When Si2H6* → 2 SiH3* on Cp-precovered Mo(110) (2.3 Cp/nm²) (1.75 nm² cell) is calculated with harmonic transition-state theory on r2SCAN+rVV10//rev-vdW-DF2 (remark: the same calculation in rev-vdW-DF2 missed its lab check on clean surfaces' barriers; the path may rise further; any barrier to entering the layer is left out; only an estimate, as no saddle converged), the log10 of the reactive sticking coefficient at 300 °C, neglecting site blocking by the layer is -0.1. We ran harmonic transition-state theory on r2SCAN+rVV10//rev-vdW-DF2 on the surface step (CH3)2NNH2* → N(CH3)2* + NH2* on Rh (111) precovered by 1.9 (Cp) per nm² (1.57 nm² cell) (remark: the same calculation in rev-vdW-DF2 missed its lab check on clean surfaces' barriers; any barrier to entering the layer is left out; the slab's lower magnetic state isn't used; may be too fast, as any rise to the separated fragments isn't counted) and found that its log10 of the reactive sticking coefficient at 300 °C, neglecting site blocking by the layer is 0.0. We ran harmonic transition-state theory on optB88-vdW//rev-vdW-DF2 on the reaction Ru(cod)(CO)3* → Ru(CO)3* + cod* on Ru(0001) precovered with 7.5 O per nm² (1.59 nm² cell, cod: 1,5-cyclooctadiene) (remark: the same calculation in rev-vdW-DF2 missed its lab check on clean surfaces' barriers; the barrier may be far too high, as the path may not begin at the reactant's lowest pose; only an estimate, as no saddle converged; may be too fast, as any rise to the separated fragments isn't counted) and found that its log10 of the reactive sticking coefficient at 300 °C, neglecting site blocking by the layer is 0.0. When the elementary reaction SiH3CH3* → SiH2CH3* + H* on the Si-terminated (111) surface of C54-phase TiSi2 at a preadsorbed F coverage of 15.4 nm⁻² (1.36 nm² cell) is calculated with harmonic transition-state theory on rev-vdW-DF2 (remark: this method missed its lab check on clean surfaces' barriers; the layer has a lower arrangement that the search missed; the surface itself rearranges; counts from the reactant's rearranged layer; the top may be too high, as its layer is in a higher form than the reactant's; may include a further rebuilding of the surface), the log10 of the reactive sticking coefficient at 300 °C, neglecting site blocking by the layer is -19.8. When the formation of Ir(CH2CHCH2)(CO)2* and CO* from Ir(CH2CHCH2)(CO)3* on iridium (211) precovered with NH at an areal density of 7.7 × 10¹⁴ cm⁻² (1.82 nm² cell) is calculated with harmonic transition-state theory on rev-vdW-DF2 (remark: this method missed its lab check on clean surfaces' barriers; may be too fast, as any rise to the separated fragments isn't counted), the log10 of the reactive sticking coefficient at 300 °C, neglecting site blocking by the layer is 0.0. We ran harmonic transition-state theory on rev-vdW-DF2 on SiH4(a) → SiH3(a) + H(a) on Si-terminated TaSi2(10-12) predosed to a coverage of 7.9 Br atoms/nm² (1.53 nm² cell) (remark: this method missed its lab check on clean surfaces' barriers; the layer has a lower arrangement that the search missed; the surface itself rearranges; the layer rearranges into a higher form than its reference, and a lower one may exist; may include a further rebuilding of the surface; getting through the layer probably has a higher barrier) and found that its log10 of the reactive sticking coefficient at 300 °C, neglecting site blocking by the layer is -11.7. When the reaction Al(C2H5)3* → Al(C2H5)2* + C2H5* on Al-terminated RuAl(100) precovered with 7.4 CO per nm² (1.07 nm² cell) is calculated with harmonic transition-state theory on optB88-vdW//rev-vdW-DF2 (remark: the same calculation in rev-vdW-DF2 missed its lab check on clean surfaces' barriers; the barrier may be too high, as the path starts above the reactants' lowest state; the surface itself rearranges; the layer rearranges into a higher form than its reference, and a lower one may exist; any barrier to entering the layer is left out; an earlier saddle may be higher; may be too fast, as any rise to the separated fragments isn't counted), the log10 of the reactive sticking coefficient at 300 °C, neglecting site blocking by the layer is -2.7.